First-principles data

MoNbTe₄ (P-6m2), neutral H interstitial defect, 24-atom cell, chemical potentials of the pure elements; optB88-vdW (remark: doubtful: it includes the strain energy of another functional's geometry); ΔE_f -0.78 eV
Co₄ZrSc (F-43m), neutral Co vacancy defect, 24-atom cell, chemical potentials of the pure elements; GGA-PBEsol; ΔE_f 2.39 eV
Nb₂O₅ (niobium pentoxide), neutral O vacancy defect (site 4 of 5) in a sheet, O-rich environment, 28 atoms per supercell; MACE-MPA-0 (machine-learned potential); ΔE_f 4.43 eV
ZnTe (F-43m), neutral Te vacancy, 32-atom cell, Te-rich; PET-OMat-S (machine-learned potential); ΔE_f 2.96 eV
MoTaN₂ (P3), neutral Mo vacancy defect (site 2 of 3), 36-atom cell, chemical potentials of the pure elements; PET-OMAD-S (machine-learned potential); ΔE_f 0.37 eV
AlGaInAs₃ (P1), neutral Al vacancy defect (site 2 of 2), 24-atom cell, chemical potentials of the pure elements; PET-OMat-S+D3(BJ) (machine-learned potential); ΔE_f 3.25 eV
NbTi₂CN₂ (Amm2), neutral Nb vacancy defect (next to 2 C and 4 N), 24-atom cell, chemical potentials of the pure elements; GGA-PBE (remark: doubtful: it includes the strain energy of another functional's geometry); ΔE_f 3.41 eV
SrMn2O4 (C2/c), neutral Sr vacancy, 28-atom cell, from the pure elements; GGA-PBE; ΔE_f 7.01 eV
Sn₂GeSiO₈ (Cmm2), neutral O vacancy defect (site 2 of 4), 24-atom cell, chemical potentials of the pure elements; PBE+D3 (remark: doubtful: it includes the strain energy of another functional's geometry); ΔE_f 3.51 eV
AlGaAsSb (R3m), neutral Al on the As site, 28-atom cell, chemical potentials of the pure elements; GGA-PBE; ΔE_f 2.66 eV
wurtzite lithium bromide, neutral Li vacancy defect, Li-rich environment, 36 atoms per supercell; PET-OMat-S (machine-learned potential); ΔE_f 3.35 eV
CuPt-type GaInP₂, neutral P on the In site, 28-atom cell, chemical potentials of the pure elements; GGA-PBEsol; ΔE_f 1.67 eV
Si (silicon) (I4₁/amd), neutral Cu interstitial defect, biaxially strained by -0.8% in the (001) plane, supercell of 32 atoms, pure-element chemical potentials; RPBE (remark: doubtful: it includes the strain energy of another functional's geometry); ΔE_f 1.89 eV
Ti₃TaSi₄ (Pmmm), neutral Ti on the Si site (site 1 of 2), 32-atom cell, chemical potentials of the pure elements; GGA-PBE (remark: doubtful: it includes the strain energy of another functional's geometry); ΔE_f 0.63 eV
IrTiO₄ (Cmmm), neutral H interstitial defect, 24-atom cell, chemical potentials of the pure elements; GGA-PBE (remark: doubtful: it includes the strain energy of another functional's geometry); ΔE_f -0.25 eV
GaAl2AsSb2 (Cm), neutral Ga-on-Sb antisite, 30-atom cell, from the pure elements; GGA-PBEsol; ΔE_f 1.75 eV
MnS (manganese sulfide) (Fm-3m), neutral Mn vacancy defect, S-rich environment, 32 atoms per supercell; DFT-LDA; ΔE_f -1.75 eV
In3Al3PAs5 (P3m1), neutral As-on-In antisite (site 3 of 3), 36-atom cell, from the pure elements; PET-OMat-S (machine-learned potential); ΔE_f 1.39 eV
LuYF₆ (P2/m), neutral F vacancy defect (next to 3 F, 2 Lu and 1 Y), 32-atom cell, chemical potentials of the pure elements; GGA-PBEsol; ΔE_f 6.41 eV
GaAl₃In₄Se₁₂ (R3), neutral Ga on the In site (site 2 of 4), 40-atom cell, chemical potentials of the pure elements; DFT-LDA (remark: doubtful: it includes the strain energy of another functional's geometry); ΔE_f 0.37 eV
NiHfSi (I-4m2), neutral Ni vacancy defect, biaxial ε_∥ = -0.75%, (001) plane in the ordered lattice's basis, cell size 24 atoms, μ_i at pure-element values; PBE+rVV10L (remark: doubtful: it includes the strain energy of another functional's geometry); ΔE_f 1.73 eV
AlGa₅P₄As₂ (P3m1), neutral Ga on the P site (site 4 of 4), 36-atom cell, chemical potentials of the pure elements; PW91 (remark: doubtful: it includes the strain energy of another functional's geometry); ΔE_f 1.45 eV
GaAlN2 (R-3m), neutral N interstitial, 32-atom cell, from the pure elements; SevenNet-l3i5 (machine-learned potential); ΔE_f 2.31 eV
MgTiO₃ (magnesium titanate), neutral Ti on the Mg site in a sheet, 30-atom cell, chemical potentials of the pure elements; r²SCAN; ΔE_f 0.65 eV
Al5PAs4 (R3m), neutral Al vacancy (site 5 of 5), 30-atom cell, from the pure elements; MACE-MPA-0+D3(BJ) (machine-learned potential); ΔE_f 3.75 eV
Cd₂CaAs₂ (P-3m1), neutral Ca vacancy defect, 30-atom cell, chemical potentials of the pure elements; DFT-LDA (remark: doubtful: it includes the strain energy of another functional's geometry); ΔE_f 4.45 eV
MgAgSb (magnesium silver antimonide) (I-4m2), neutral H interstitial defect, biaxially strained by +1.2% in the (001) plane, supercell of 24 atoms, pure-element chemical potentials; GGA-PBEsol; ΔE_f 1.17 eV
LiNbO3-type MnTiO₃, neutral Ti vacancy defect, 40-atom cell, chemical potentials of the pure elements; GGA-PBEsol; ΔE_f 5.34 eV
TaNbCN (P3m1), neutral N vacancy, 36-atom cell, from the pure elements; r²SCAN (remark: doubtful: it includes the strain energy of another functional's geometry); ΔE_f 3.63 eV
Ge₂InSbTe₅ (P3m1), neutral Sb on the Te site (site 5 of 5), 36-atom cell, chemical potentials of the pure elements; rVV10; ΔE_f 0.63 eV
Remeika phase Sn₁₃Co₄La₃, neutral Sn vacancy defect (12-fold site), 40-atom cell, chemical potentials of the pure elements; PET-OMat-S (machine-learned potential); ΔE_f 0.19 eV
α-germanium, neutral lattice vacancy, 32-atom cell, chemical potentials of the pure elements; GGA-PBEsol; ΔE_f 2.49 eV [expt.: Ge (Fd-3m): vacancy formation energy 192.9 kJ/mol]